DFT results

According to r2SCAN shifted to the HSE06 gap, Ac2MgMnS5 (space group Cmc21) has a computed E_onset − Eg of 0.97 eV, a lowest photon energy with direct absorption coefficient α_dir ≥ 10 μm⁻¹ of 3.80 eV, a coefficient of direct absorption for 589 nm light of 0.00 per μm and a photovoltaic efficiency limit of a 0.5 μm film from direct optical transitions of 4.4 %.
According to r2SCAN shifted to the HSE06 gap+SOC, N1 O1 Sb1 Th2 (space group I-4m2) has a computed E_onset − Eg of 0.13 eV, a lowest photon energy with direct absorption coefficient α_dir ≥ 10 μm⁻¹ of 1.25 eV, a coefficient of direct absorption for 589 nm light of 14 per μm and a photovoltaic efficiency limit of a 0.5 μm film from direct optical transitions of 22.6 %.
According to r2SCAN+rVV10 shifted to the HSE06 gap, Ba1 Li2 Se4 Sn1 (space group I-42m) has a computed E_onset − Eg of 0.75 eV, a lowest photon energy with direct absorption coefficient α_dir ≥ 10 μm⁻¹ of 3.55 eV, a coefficient of direct absorption for 589 nm light of 0.00 per μm and a photovoltaic efficiency limit of a 0.5 μm film from direct optical transitions of 2.1 %.
According to r2SCAN+rVV10 shifted to the HSE06 gap, C12H11N3O4 (space group P21) has a computed E_onset − Eg of 0.08 eV, a lowest photon energy with direct absorption coefficient α_dir ≥ 10 μm⁻¹ of 3.92 eV, a coefficient of direct absorption for 589 nm light of 0.00 per μm and a photovoltaic efficiency limit of a 0.5 μm film from direct optical transitions of 5.0 %.
According to r2SCAN+rVV10 shifted to the HSE06 gap, Ag1 Ba1 In1 P2 (space group C2/m) has a computed E_onset − Eg of 0.28 eV, a lowest photon energy with direct absorption coefficient α_dir ≥ 10 μm⁻¹ of 2.11 eV, a coefficient of direct absorption for 589 nm light of 9.9 per μm and a photovoltaic efficiency limit of a 0.5 μm film from direct optical transitions of 17.0 %.
At the r2SCAN shifted to the HSE06 gap level, Hf2 N3 Na1 (space group Cmcm) shows a computed E_onset − Eg of 0.02 eV, a lowest photon energy with direct absorption coefficient α_dir ≥ 10 μm⁻¹ of 3.92 eV, a coefficient of direct absorption for 589 nm light of 7.1 per μm and a photovoltaic efficiency limit of a 0.5 μm film from direct optical transitions of 29.2 %.
At the r2SCAN shifted to the HSE06 gap level, N2 Sr1 Th1 (space group R-3m) shows a computed E_onset − Eg of 0.11 eV, a lowest photon energy with direct absorption coefficient α_dir ≥ 10 μm⁻¹ of 2.48 eV, a coefficient of direct absorption for 589 nm light of 3.5 per μm and a photovoltaic efficiency limit of a 0.5 μm film from direct optical transitions of 21.3 %.
At the r2SCAN+rVV10 shifted to the HSE06 gap level, At1 Hf1 N1 (space group Pmmn) shows a computed E_onset − Eg of 0.57 eV, a lowest photon energy with direct absorption coefficient α_dir ≥ 10 μm⁻¹ of 3.54 eV, a coefficient of direct absorption for 589 nm light of 0.52 per μm and a photovoltaic efficiency limit of a 0.5 μm film from direct optical transitions of 13.3 %.
At the r2SCAN+U shifted to the HSE06 gap level, Ba1 Ce1 Cr1 O6 Sr1 (space group P1) shows a computed E_onset − Eg of 0.63 eV, a lowest photon energy with direct absorption coefficient α_dir ≥ 10 μm⁻¹ of 3.83 eV, a coefficient of direct absorption for 589 nm light of 0.00 per μm and a photovoltaic efficiency limit of a 0.5 μm film from direct optical transitions of 7.4 %.
At the r2SCAN shifted to the HSE06 gap level, In2 Na2 S3 (space group C2/m) shows a computed E_onset − Eg of 0.08 eV, a lowest photon energy with direct absorption coefficient α_dir ≥ 10 μm⁻¹ of 3.41 eV, a coefficient of direct absorption for 589 nm light of 0.00 per μm and a photovoltaic efficiency limit of a 0.5 μm film from direct optical transitions of 13.4 %.
At the r2SCAN shifted to the HSE06 gap level, Ag1 Ce1 F6 K1 (space group P-3) shows a computed E_onset − Eg of 0.01 eV, a lowest photon energy with direct absorption coefficient α_dir ≥ 10 μm⁻¹ of 2.54 eV, a coefficient of direct absorption for 589 nm light of 0.00 per μm and a photovoltaic efficiency limit of a 0.5 μm film from direct optical transitions of 14.9 %.
According to r2SCAN+U+rVV10 shifted to the HSE06 gap, Br6 Mo1 Rb1 Tl1 (space group P-31c) has a computed E_onset − Eg of 0.33 eV, a lowest photon energy with direct absorption coefficient α_dir ≥ 10 μm⁻¹ of 1.52 eV, a coefficient of direct absorption for 589 nm light of 3.0 per μm and a photovoltaic efficiency limit of a 0.5 μm film from direct optical transitions of 21.6 %.
According to r2SCAN shifted to the HSE06 gap+SOC, Bi1 Br6 Ca1 In1 (space group P-31c) has a computed E_onset − Eg of 0.03 eV, a lowest photon energy with direct absorption coefficient α_dir ≥ 10 μm⁻¹ of 2.37 eV, a coefficient of direct absorption for 589 nm light of 1.8 per μm and a photovoltaic efficiency limit of a 0.5 μm film from direct optical transitions of 20.1 %.
At the r2SCAN shifted to the HSE06 gap level, α-YbH₂ shows a computed E_onset − Eg of 0.11 eV, a lowest photon energy with direct absorption coefficient α_dir ≥ 10 μm⁻¹ of 2.01 eV, a coefficient of direct absorption for 589 nm light of 17 per μm and a photovoltaic efficiency limit of a 0.5 μm film from direct optical transitions of 22.5 %.
At the r2SCAN shifted to the HSE06 gap level, Am1 F8 K3 (space group I4/mmm) shows a computed E_onset − Eg of 0.72 eV, a lowest photon energy with direct absorption coefficient α_dir ≥ 10 μm⁻¹ of 3.45 eV, a coefficient of direct absorption for 589 nm light of 0.00 per μm and a photovoltaic efficiency limit of a 0.5 μm film from direct optical transitions of 3.1 %.
At the r2SCAN shifted to the HSE06 gap level, Cu2 Ni1 O2 (space group C2/c) shows a computed E_onset − Eg of 0.12 eV, a lowest photon energy with direct absorption coefficient α_dir ≥ 10 μm⁻¹ of 2.14 eV and a photovoltaic efficiency limit of a 0.5 μm film from direct optical transitions of 21.1 %.